compound  space group  functional  result
ZnCd7Te8  F-43m, No. 216  r2SCAN + spin-orbit coupling  valence spin splitting 0.00 meV; conduction spin splitting 0.00 meV
ZrCu2Se2S  C2/m, No. 12  r2SCAN  band centre from the valence band top (filled shells, S 3p) -3.49 eV
(N2H5)2(C2N8)  P-1, No. 2  r2SCAN+rVV10  mean Bader charge (C) 1.05 e; mean Bader charge (H) 0.49 e; mean Bader charge (N) -0.58 e
VScTe2O8  P2_1/c, No. 14  r2SCAN  r2SCAN gap without the coupling 3.02 eV
Ag4MgSr2Ge3  P-4m2, No. 115  r2SCAN  colour CIELAB (L*) 78; colour CIELAB (a*) 0.00; colour CIELAB (b*) 14; colour CIELAB (C*) 14
Ir3La4  I-43d, No. 220  r2SCAN  field gradient Vzz (La) -3.73 ×10²¹ V/m²; field gradient's asymmetry (La) 0.00; quadrupole coupling size (La) 18.6 MHz; highest NQR line (La) 3.98 MHz
TaS2Br2  P-1, No. 2  r2SCAN+rVV10  mean electron effective mass 1.50 m_e
WMnLaRbO6  P2_1, No. 4  HSE06  theoretical least direct gap 3.27 eV; theoretical band gap with spin-orbit coupling 3.18 eV